Computed values

compound, space group, case, theory, remark, result
one NH3 molecule on free-standing monolayer h-BN with a ten-atom hole (two fused rings) whose 8 rim atoms each carry one H, -, "the relaxed defect's two sides differ, and one is called the upper", r2SCAN+rVV10, r2SCAN+rVV10 missed its lab check on the few such cases measured, "adsorption energy (in its physisorption well on the upper side, negative if bound) -0.330 eV"
SiHCl2* on Ni/Si-terminated NiSi(111), -, -, RPBE//rev-vdW-DF2, the same calculation in rev-vdW-DF2 missed its lab check, "E_form (ref. HCl(g), SiH4(g), H2(g)) -1.89 eV"
La3Ru8B6, "Fmmm, No. 69", "crystal structure from r²SCAN, cell edges a, b, c in order of increasing length", PBEsol + Boltzmann transport with a constant mean free path, the same calculation in r2SCAN missed its lab check, Hall carrier density at 295 K from the absolute value of the average Hall coefficient 7.82 ×10²² cm⁻³; μ_H/λ at 295 K (mean free path λ in nm) 0.518 cm2/V·s
amorphous Ga-Zn oxide (Ga:Zn = 1:5), -, "O atom (bonded to 4 Zn at 1.91 to 2.10 Å), defect-free, quenched sample 1", r2SCAN with semicore states, such values missed their lab check; a learned potential made the glass, ¹⁷O quadrupole coupling C_Q (eQV_zz/h) 2.80 MHz
monoclinic hafnium(IV) oxide, "P2_1/c, No. 14", "Fe_Hf center, charge +2, spin 3, about C1 symmetry, nucleus: O with 1 Fe at 2.04 Å and 3 Hf at 2.11 to 2.22 Å, 2.04 Å from the atom with the most spin", HSE, "a lower, rearranged state exists", smallest-magnitude principal value of the ¹⁷O hyperfine tensor -8.54 MHz; intermediate-magnitude principal value of the ¹⁷O hyperfine tensor -8.62 MHz; ¹⁷O HFC principal value A_ii (greatest in magnitude) -17.5 MHz; core contribution to the ¹⁷O Fermi contact term 2.74 MHz
"(La, Al) co-substituted perovskite SrTiO3 (1 La on Sr sites and 1 Al on Ti sites per 4 formula units)", -, "lowest arrangement found, (001) film clamped to the lattice of SrVO3, space group P2, pseudocubic axes a ≤ b", r2SCAN+rVV10, this method missed its lab check; for one orientation of the dopants; r2SCAN+rVV10 missed a lab check of how strain shifts anatase's soft mode; omits the quantum motion that keeps real SrTiO3 non-polar, soft-mode wavenumber along a 100 cm^-1; b-axis soft-mode frequency 110 cm^-1; soft-mode frequency along the c axis 150 cm^-1; ratio of the soft-mode dielectric strength to the ionic permittivity along a 0.15; soft-mode fraction of the ionic dielectric constant along b 0.19; soft-mode dielectric strength normalised to the sum over all polar phonons (E ∥ c) 0.42
a-InGaZnO (In:Ga:Zn = 4:1:1), -, "O atom (bonded to 3 In; to 4 In without the defect; 3.67 Å from the defect) at an O vacancy (charge 0; the missing O was bonded to 4 In; nearest metals In at 1.7 Å, In at 1.9 Å, In at 2.4 Å, In at 2.7 Å and In at 3.5 Å)", LAK on r2SCAN geometries, such values missed their lab check; a learned potential made the glass, ¹⁷O quadrupole coupling C_Q (eQV_zz/h) 2.17 MHz
the reaction Ru(tmm)* → Ru(CH2C(CH)CH2)* + H* on Al-terminated RuAl(100) precovered with 1.9 tmm per nm², -, "1.07 nm² cell, tmm: trimethylenemethane", RPBE//rev-vdW-DF2, "the barrier may be too low, as DFT didn't follow the whole path", "activation energy (E_a) relative to the adsorbed reactant state 1.86 eV; change in transition-state energy from the clean surface, with both energies relative to the gas 0.29 eV"
gaseous AlMe2(SiMe3), -, name: dimethyl(trimethylsilyl)aluminium, ωB97M-V//ωB97X-D3(BJ), -, cation energy change on optimisation from the neutral molecule's geometry -0.78 eV
an interstitial O2 molecule in amorphous In2O3, -, "Fermi level at the conduction band minimum, against O2 gas", r²SCAN, "a learned potential made the glass; not checked against measurements, and a related check on crystals missed; without dispersion", standard deviation of the formation energy across sites adjacent to voids in charge state 0 0.24 eV; standard deviation of the formation energy across sites adjacent to voids in charge state -1 0.36 eV; standard deviation of the formation energy across sites adjacent to voids in charge state -2 0.38 eV
dissociation of adsorbed SiCl2I2 into adsorbed SiCl2I and adsorbed I on the Si-terminated (021) surface of C49-TiSi2 (indexed with a < c < b), -, -, harmonic transition-state theory on RPBE//rev-vdW-DF2, "the reactant is unbound in this method, so this means little", "200 °C forward rate constant, log10(k/s⁻¹) 11.9; 300 °C forward rate constant, log10(k/s⁻¹) 12.0; 400 °C forward rate constant, log10(k/s⁻¹) 12.0"
dinickel silicide (Ni2Si), "Pnma, No. 62", "freestanding 0.7-nm-thick (001)-oriented thin film, 12 atomic layers thick, terminated on each side by Ni 0.64 Å above the next Si plane before relaxation, current in the [100] direction at 300 K", PBEsol on rescaled r2SCAN geometries, not checked against measurements, ballistic conductance per unit width G/W 6.21 G₀/nm; G_ballistic/A 0.688 ×10¹⁵ S/m²; ballistic conductance per unit area normalised by its bulk value 1.00; CRTA conductivity divided by the bulk value at identical τ 0.959
NH2 substituting for S in freestanding monolayer 2H-WS2, -, -, r2SCAN+rVV10, not checked against measurements, "formation energy when neutral (from N2 gas, H2 gas and α-S) 1.57 eV"
gaseous OsCl3, -, name: osmium trichloride, CCSD(T)//ωB97X-D3(BJ), "not checked against measurements; includes a large, rough spin-orbit shift", vertical detachment energy of the anion 3.14 eV
a-InGaZnO (In:Ga:Zn = 1:1:4), -, nearest metal to an H on metal at an O vacancy holding one H (charge -1; with two electrons trapped on metals), r²SCAN, such values missed their lab check; a learned potential made the glass; most sites may ionize in a larger cell; some sites include a lasting rearrangement of the glass; most sites are probably less stable than at charge +1, magnitude of the strongest ⁷¹Ga NMR quadrupolar coupling C_Q among 4 such Ga sites 24.1 MHz; standard deviation (1σ) of the magnitude of the ⁷¹Ga quadrupolar coupling constant C_Q over 4 sites where that atom is Ga 5.6 MHz
single Cd atom inserted into an amorphous SiN:H network with 20 at.% H, -, E_F = E_g/2 above the VBM, r²SCAN, not checked against measurements; the glass is a bond-switching model; no lower charge was tried, energetically favored charge state 0.00 e
amorphous Al2O3 with 7.2 OH/nm², -, "dicarbonyl(methylcyclopentadienyl)(nitrosyl)molybdenum adsorbed on a full inhibitor layer of acetylacetone (enol) (bound by Hacac + OH* → C5H7O2* + H2O; 3.6 per nm²), less one molecule per cell,, in-plane cell area 1.11 nm²", transition-state theory on optB88-vdW//r2SCAN+rVV10, not checked against measurements; one patch of a glass that a learned potential made; the slab has a lower form; with estimated vibrations, "Arrhenius E_des for intact molecular desorption at 250 °C 0.75 eV; log10[k_des,mol (s⁻¹)] at 150 °C 8.9; log10[k_des,mol (s⁻¹)] at 250 °C 10.7; log10[k_des,mol (s⁻¹)] at 350 °C 11.8"
"I–Hg pair (neutral atoms, isolated)", -, "state: lowest found, energy reference: free atoms", scalar-relativistic r2SCAN, not checked against measurements, interaction potential at an internuclear distance of 0.9 Å 571.4 eV; interaction potential at an internuclear distance of 1 Å 362.7 eV; interaction potential at an internuclear distance of 1.1 Å 231.7 eV; interaction potential at an internuclear distance of 1.2 Å 149.4 eV; interaction potential at an internuclear distance of 1.3 Å 97.27 eV; interaction potential at an internuclear distance of 1.4 Å 63.86 eV
a-SiC:H with 42 at.% H (modeled as Si40C44H60), -, "one Kr atom, at the bottleneck of one simulation cell, centered 1.01 Å from the nearest atom of the unperturbed glass, shortest guest–host contact Kr···H 2.29 Å", r2SCAN+rVV10, the glass is a bond-switching model, "hopping distance for the barrier crossing 6.7 Å; max. net displacement of a matrix atom in the diffusion jump 0.7 Å; hopping barrier for that one jump from its shallower minimum, using coarser settings 1.54 eV; diffusion barrier of that individual hop from its more stable site, with coarser settings 3.00 eV"
gaseous B(O)Me, -, name: methyloxoboron, binary-encounter-Bethe (BEB) theory on Hartree-Fock orbitals with an ωB97M-V threshold, not checked against measurements, Maxwellian-averaged ionization rate coefficient at an electron temperature of 2 eV 4.3e-17 m³/s; Maxwellian-averaged ionization rate coefficient at an electron temperature of 3 eV 5.3e-16 m³/s; Maxwellian-averaged ionization rate coefficient at an electron temperature of 5 eV 4.8e-15 m³/s; Maxwellian-averaged ionization rate coefficient at an electron temperature of 10 eV 3.1e-14 m³/s
a-InGaZnO4 cooled at a rate of 3 × 10¹² K/s, -, "Ga atom (bonded to 4 O; 3.55 Å from the defect) at interstitial H (charge +1; as a hydroxyl; nearest metals Zn at 2.4 Å, In at 2.6 Å, In at 2.7 Å, Zn at 2.9 Å and Zn at 3.0 Å)", r²SCAN, such values missed their lab check; a learned potential made the glass, C_Q (e²qQ/h) of ⁷¹Ga -17.1 MHz; electric-field-gradient (EFG) asymmetry η 0.43
Si(100)-(2×1) surface with one NH2 and one H per dimer (all NH2 on the same side of the dimer row), -, "etch step (*Si)2(*SiH)Si(NH2) + H2O(g) → (*Si)2(*SiH)Si(OH) + NH3(g) (H2O replacing NH2), A_cell = 1.18 nm²", r2SCAN+rVV10, -, "change in outward dipole moment per cell after the reaction step and removal of any gaseous product, relative to the surface before the step -0.06 e Å"
"I–Os pair (neutral atoms, isolated)", -, "lowest-lying state found, unrestricted orbitals", scalar-relativistic r2SCAN, -, net number of unpaired spins at a separation of 0.4 Å 1; net number of unpaired spins at a separation of 0.45 Å 1; net number of unpaired spins at a separation of 0.5 Å 1; net number of unpaired spins at a separation of 0.7 Å 1; net number of unpaired spins at a separation of 0.8 Å 1; net number of unpaired spins at a separation of 0.9 Å 1
bare Pt(111), -, "one impact of a neutral 6.8 eV Xe atom, incident at 45° from the normal, on a line that passes 1.53 Å from Pt at the top and 1.54 Å from Pt at the top, slab at 0 K, at the moment of the greatest force on the projectile", r²SCAN, "not checked against measurements; one trajectory, not a mean", "potential energy U, with U = 0 for the slab at rest and the projectile infinitely far away 2.47 eV"